r²SCAN gives SrMn₃HfN₅ (C2/c) a maximum local magnetic moment of 2.99 Bohr magnetons, a μ_0M of 0.00 T and an energy gain of the FM state over the most stable alternative spin configuration of -230 meV per magnetic atom.
r²SCAN gives W₄Tc (R3̄m) a net spin moment of 0.00 μB/atom.
rev-vdW-DF2 gives K2Sn2Se3 (Pmmn) a volume of 33.6 Å3/atom.
r²SCAN gives Ti2FeCoSi (Cm) a volume of 13.0 Å3/atom.